When MgMnGa2O6(11-20) surface [R3] (O termination above O and O and, on the other side, O termination above O, O and MgMnGa2) is calculated with r²SCAN+U, the mean surface energy is 1.75 J/m², the filled surface states above valence top is 1.04 eV, the empty surface states below conduction bottom is 0.99 eV and the mean tensile surface stress averaged over directions is 1.2 N/m. When La2Rh3Al9(001) surface [Cmcm] (La2Al3 termination above 2 Al and, on the other side, 2 Al termination above Al) is calculated with DFT-r2SCAN, the mean surface energy is 1.42 J/m² and the mean tensile surface stress averaged over directions is 1.7 N/m.